formula; case; method; remark; mean energy of the second-lowest majority-spin Ta d level in the conduction band (above the valence band edge) [eV]; bottom of the second-lowest majority-spin Ta d level in the conduction band (above the valence band edge) [eV]; top of the second-lowest majority-spin Ta d level in the conduction band (above the valence band edge) [eV]; filling of the second-lowest majority-spin Ta d level in the conduction band [%]; share on Ta of the second-lowest majority-spin Ta d level in the conduction band [%]
monoclinic β polymorph of Ga₂O₃ (C2/m) with Ga-site Ta doping (site fraction 8.33%, dopant density 3.2×10²¹/cm³); charge-neutral periodic doping, site bonded to 6 oxygen atoms, cell fixed to the undoped r2SCAN lattice, dopant site symmetry m, no spin-orbit interaction; HSE06 on r2SCAN geometries; "not checked against measurements; dopant states pin the Fermi level, so the carrier count is an estimate"; 6.52; 6.48; 6.60; 0.0; 72